Calculated properties

When TiSn2Se6 in C2/m (-1% [010] uniaxial strain) is calculated with DFT-LDA, the density of states within about 0.2 eV of the Fermi energy is 0.323 states/eV per atom.
When Hg2ZnSe2Te in Immm is calculated with DFT-LDA, the density of states within about 0.2 eV of the Fermi energy is 0.408 states/eV per atom.
We ran r2SCAN meta-GGA on Al2AsSb in P4/mmm and found that its density of states within about 0.2 eV of the Fermi energy is 0.486 states/eV per atom and its ⟨vF⟩ is 6.399 10⁵ m/s.
When HfCu in P-6m2 (in the unit cell of TiCu) is calculated with DFT (PBEsol), the density of states within about 0.2 eV of the Fermi energy is 0.898 states/eV per atom and the ⟨vF⟩ is 3.882 10⁵ m/s.
When NbMoSe2Te2 in P3m1 is calculated with r²SCAN+rVV10, the density of states within about 0.2 eV of the Fermi energy is 0.511 states/eV per atom.
When Y2PdInSn4 in P4/mmm (-1.5% [110] uniaxial strain) is calculated with DFT (PBEsol), the density of states within about 0.2 eV of the Fermi energy is 0.481 states/eV per atom, the strain energy per atom is 1.271 meV per atom and the σ_uniaxial (tensile > 0) is -1.236 GPa.
We ran LDA (VWN) on Sr2CeWS6 in P4/mmm and found that its density of states within about 0.2 eV of the Fermi energy is 0.498 states/eV per atom.
When TaMo3 in Cmmm is calculated with LAK, the density of states within about 0.2 eV of the Fermi energy is 0.441 states/eV per atom and the ⟨vF⟩ is 6.882 10⁵ m/s.
We ran DFT-LDA on TiMoSi4 in F222 (+2% [100] uniaxial strain) and found that its density of states within about 0.2 eV of the Fermi energy is 0.397 states/eV per atom.
When CrV3O6 in R3 is calculated with BLYP, the density of states within about 0.2 eV of the Fermi energy is 1.063 states/eV per atom, the near-EF spin polarization is 14.02 % and the maximum site-projected spin moment is 2.535 Bohr magnetons.
We ran WC on Ag4Se3 in R-3m and found that its density of states within about 0.2 eV of the Fermi energy is 0.626 states/eV per atom.
We ran r2SCAN meta-GGA on rock-salt CdTe in Fm-3m (on the lattice of HgTe) and found that its density of states within about 0.2 eV of the Fermi energy is 0.344 states/eV per atom and its ⟨vF⟩ is 4.989 10⁵ m/s.
When SrNi2As2 in I4/mmm ((001)-plane biaxial strain: +3%, cell clamped out of plane) is calculated with RPBE, the density of states within about 0.2 eV of the Fermi energy is 0.702 states/eV per atom, the strain energy per atom is 18.24 meV per atom and the mean biaxial stress (tension positive) is 4.558 GPa.
We ran PBE+SOC on InAuSb2 in P3m1 (in the unit cell of InGaSb2) and found that its density of states within about 0.2 eV of the Fermi energy is 0.812 states/eV per atom.
We ran DFT (PBE) on Y2PtZn in P4/mmm (+0.5% biaxial strain in the (001) plane) and found that its density of states within about 0.2 eV of the Fermi energy is 0.597 states/eV per atom, its ⟨vF⟩ is 4.676 10⁵ m/s, its strain energy per atom is 0.365 meV per atom and its mean biaxial stress (tension positive) is 0.726 GPa.
We ran DFT (PBE) on tungsten diphosphide in Cmc21 ((001)-plane biaxial strain: +2.4%, cell clamped out of plane) and found that its density of states within about 0.2 eV of the Fermi energy is 0.212 states/eV per atom, its strain energy per atom is 23.50 meV per atom and its mean biaxial stress (tension positive) is 10.02 GPa.